First-principles data

* electron-attachment-induced C₂H₄ loss from gas-phase AlF₃(C₂H₄) giving AlF₃⁻: PBE0-D3(BJ)//ωB97X-D3(BJ) (remark: not checked against measurements) thermodynamic energy threshold E_thr at 0 K -0.33 eV
* electron-impact dissociative attachment of WF₂Cl gas forming WFCl and F⁻: PBE0-D3(BJ)//ωB97X-D3(BJ) (remark: not checked against measurements; a ground state's spin is unsure) thermodynamic energy threshold E_thr at 0 K 2.45 eV
* process GaS(g) + e⁻ → Ga⁺(g) + S(g) + 2e⁻: PBE0-D3(BJ)//ωB97X-D3(BJ) (remark: not checked against measurements) thermodynamic energy threshold E_thr at 0 K 9.65 eV
* gas-phase dissociative ionization e⁻ + Al(MeCp) → Al⁺ + MeCp + 2 e⁻: B2GP-PLYP-D3(BJ)//ωB97X-D3(BJ) (remark: not checked against measurements) thermodynamic energy threshold E_thr at 0 K 9.80 eV
* gas-phase dissociative ionization e⁻ + Si(OH)2(OMe) → Si(OH)2⁺ + OCH3 + 2 e⁻: PBE0-D3(BJ)//ωB97X-D3(BJ) (remark: not checked against measurements) thermodynamic energy threshold E_thr at 0 K 11.75 eV
* gas-phase dissociative ionization e⁻ + NbO(OMe)2 → Nb(OMe)2⁺ + O + 2 e⁻: CCSD(T)//ωB97X-D3(BJ) (remark: not checked against measurements; some of this molecule's thresholds have a large triples correction) thermodynamic energy threshold E_thr at 0 K 14.10 eV
* gas-phase DEA reaction e⁻ + CoO → Co⁻ + O: CCSD(T)//ωB97X-D3(BJ) (remark: not checked against measurements; some of this molecule's thresholds have a large triples correction) thermodynamic energy threshold E_thr at 0 K 3.43 eV
* gas-phase dissociative electron attachment e⁻ + Ir(EtCp)(cod) → Ir(cod) + EtCp⁻, cod: 1,5-cyclooctadiene: PBE0-D3(BJ)//ωB97X-D3(BJ) (remark: not checked against measurements) thermodynamic energy threshold E_thr at 0 K 3.35 eV
* dissociative electron capture by Se(NH₂) to form Se + NH₂⁻ in the gas phase: r2SCAN-D4//ωB97X-D3(BJ) (remark: not checked against measurements) thermodynamic energy threshold E_thr at 0 K 2.20 eV
* TaOI⁺ formation from gas-phase TaOI₂ (e⁻ + TaOI₂ → TaOI⁺ + I + 2e⁻): CCSD(T)//ωB97X-D3(BJ) (remark: not checked against measurements) thermodynamic energy threshold E_thr at 0 K 11.40 eV
* gas-phase ion-pair formation e⁻ + GeH3Et → GeH2Et⁺ + H⁻ + e⁻: CCSD(T)//ωB97X-D3(BJ) (remark: not checked against measurements) thermodynamic energy threshold E_thr at 0 K 10.11 eV
* the gas-phase dissociative electron attachment e⁻ + TaFCl3 → TaFCl2⁻ + Cl: PBE0-D3(BJ)//ωB97X-D3(BJ) (remark: not checked against measurements) thermodynamic energy threshold E_thr at 0 K 3.20 eV